First-principles data

crystal & space group & system & functional & remark & formation energy from the elements [eV per atom] \\
\hline
Ba3Sn2 & P43212 & - & PBE+D3 & doubtful: it includes the strain energy of another functional's geometry & -0.85 \\
HfV2C2Si & P3m1 & - & DFT (PBE) & - & -0.51 \\
MnV2P4O14 & P-1 & - & PBE+U & - & -2.66 \\
ScAlN2 & R3m & - & PET-MAD-S 1.6 (machine-learned potential) & - & -1.64 \\
SrVBi2 & I4/mmm & - & DFT (PBEsol) & - & -0.23 \\
ZnNS3 & C2/m & - & DFT (LDA) & - & -0.09 \\
AuYO2 & P3m1 & - & MACE-MPA-0 (machine-learned potential) & doubtful & -1.80 \\
Ag4InBi & P-6m2 & - & DFT (PBEsol) & - & 0.09 \\
In2AlN2As & P3m1 & - & PET-MAD-S 1.6 (machine-learned potential) & - & -0.20 \\
GeSiCSn & Pmm2 & - & DFT (r2SCAN) & - & 0.44 \\
LuIn2GaO6 & R3 & - & DFT (PBE) & - & -2.12 \\
AuSbTe2 & P3m1 & - & DFT (LDA) & - & 0.18 \\
Ga3AlO6 & R3 & - & DFT (PBE) & - & -2.08 \\
NbW3Te8 & P-6m2 & - & rev-vdW-DF2 & - & -0.14 \\
Ti4Hf2CN & P-3m1 & - & PET-OMat-S (machine-learned potential) & - & -0.70 \\
Sn2SSe & Cm & - & DFT (PBEsol) & - & -0.47 \\
LaAlTa2O8 & C2 & - & DFT (PBEsol) & doubtful: it includes the strain energy of another functional's geometry & -2.99 \\
RbCuTiN2 & P-4m2 & - & vdW-DF-cx & - & -0.85 \\
PtSnMoS6 & P3m1 & - & PET-OMat-S (machine-learned potential) & doubtful: it includes the strain energy of another functional's geometry & -0.37 \\
Bi3SbS6 & - & sheet & rSCAN & doubtful: it includes the strain energy of another functional's geometry & -0.37 \\
Na2Cr3GaO8 & C2/c & - & PBE+U & - & -2.11 \\
NbSiC2 & P3m1 & - & PET-OMAD-S (machine-learned potential) & - & 0.04 \\
Sn2Zn3As2O2 & I4/mmm & - & DFT (PBEsol) & - & -0.51 \\
Al4PN3 & Cm & - & WC & doubtful: it includes the strain energy of another functional's geometry & -1.00 \\